Ga₂Sc₃Zn (P3̄m1) by DFT-r2SCAN => spectral reflectance R(λ) at 450 nm 53 %, spectral reflectance R(λ) at 550 nm 56 %, spectral reflectance R(λ) at 633 nm 58 %, spectral reflectance R(λ) at 650 nm 58 %
GeRh₅Ta₂ (Pbam) by DFT-r2SCAN => real relative permittivity (n² − k²) at 633 nm 20, dielectric loss factor ε″ at 633 nm wavelength 22